H:Si0.5Ge0.5(100)-(2×1) with both atoms of every dimer singly H-terminated, surface Ge atom (bonded to H and 2 Ge, and to C of the adsorbate; 0.1 Å above the adsorbate-free surface's top heavy atom) beside reacted CO (inserted into a surface Ge-Si bond), adsorption density 0.82 nm⁻²; r2SCAN+rVV10 (remark: one random arrangement of the alloy; other products may be lower); d_Ge-H 1.54 Å; bond distance R(Ge–Ge) 2.44 Å; Ge–C bond length to the adsorbate 2.06 Å